[r2SCAN] Sr5Ga6O14 (P21/c): V/N = 14.5 Å³ per atom
[r2SCAN] Cr1.5Nb1.5B4 (Immm), random alloy: average nearest-neighbor distance d(Cr–B) = 2.34 Å, average nearest-neighbor distance d(Nb–B) = 2.38 Å
[HSE06] bulk 2H-WS2, diffusion of interstitial Zn, charge state 0: migration barrier within the (0 0 1) plane = 1.08 eV
[r2SCAN] (100)-oriented Mg8AgZn2 surface (No. 12), Mg-terminated, with Mg and MgZn beneath: work function = 3.61 eV